monoclinic InSe, substitutional antimony impurity at the selenium site (SbSe) by r2SCAN+rVV10 with HSE06 band edges (remark: further charges may be stable) → FWHM at 300 K of the luminescence from electron capture by a centre of charge 0 0.30 eV
tetragonal BaSm2PtO5 [P4/mbm], Mg substitutional on Sm by r2SCAN with HSE06 band edges (remark: further charges may be stable) → FWHM at 300 K of the luminescence from electron capture by a centre of charge 0 0.58 eV
RbYO₂ [R-3m, #166], yttrium-on-rubidium antisite defect (YRb) by r2SCAN with HSE06 band edges (remark: further charges may be stable) → spectral width of the emission at T = 300 K (h⁺ capture, initial q = +1) 0.64 eV
zinc blende ZnS, substitutional carbon impurity at the sulfur site (CS) by HSE → spectral width of the emission at T = 300 K (h⁺ capture, initial q = -2) 0.40 eV